Calculated properties

| Compound | Space group | System | Theory | Remark | Result |
|---|---|---|---|---|---|
| PtNiSi4 | R-3m | - | PBEsol | without LO-TO splitting | highest Γ-point phonon frequency 368 cm⁻¹ |
| half-Heusler LiZnAs | F-43m | +1% uniaxial strain along [110] | WC | - | V/N 17.2 Å³/atom |
| rhombohedral Fe1 K1 O3 | R3 | - | PBEsol | - | compression modulus 78 GPa |
| orthorhombic ordered Zr0.5Ti0.5S2 | Imma | - | vdW-DF2 | - | V/N 23.2 Å³/atom |
| hexagonal As1 Be2 Cs2 P1 | P-6m2 | - | rSCAN | - | calculated lowest direct band-gap energy E_dir 1.041 eV |
| cubic tetranickel nitride | Pm-3m | biaxially strained by -1.2% in the (001) plane | r2SCAN | - | V/N 9.9 Å³/atom |
| tetragonal Ag1 Al1 S4 Si1 | I-4 | - | PBEsol | - | lowest Γ-point phonon frequency excluding acoustic modes (imaginary reported as negative) 67.53 cm⁻¹; mean clamped-ion dielectric constant 6.098; average κL at 300 K 3.175 W/mK; κL (⊥ c, 300 K) 3.202 W/mK; c-axis phonon thermal conductivity κph at T = 300 K 3.120 W/mK; average lattice thermal conductivity of the isotopically pure crystal at 300 K 3.190 W/mK |
| SrHfF6 | Fm-3m | started as Fm-3m | LDA | - | mean clamped-ion dielectric constant 1.887; zero-frequency electronic refractive index (directional average) 1.374; birefringence n∥ − n⊥ relative to the optic axis 0.000 |